DFT results

We ran DFT (r2SCAN) on Ag2Cu(NO3)4 (P-1, triclinic) and found that its bulk modulus is 22 GPa.